When the reaction [C4H7O2]* + MoCl5 → Cl* + [C4H7O2]MoCl4 at a full inhibitor layer of butanoic acid (bound by nPrCOOH + OH* → C4H7O2* + H2O; 3.4 per nm²) on amorphous SiO2 with 4.1 OH per nm² (1.45 nm² cell, gas at 10 Pa) is calculated with transition-state theory on optB88-vdW//r2SCAN+rVV10 (remark: not checked against measurements; an unconfirmed saddle; one patch of a glass that a learned potential made; the separated products may be too high; the slab has a lower form; with estimated vibrations), the log10 of the net rate per site in s⁻¹, ignoring competing reactions (250 °C) is -5.6, the log10 of the net rate per site in s⁻¹, ignoring competing reactions (400 °C) is -4.3 and the log10 of the net rate per site in s⁻¹, ignoring competing reactions (550 °C) is -3.6.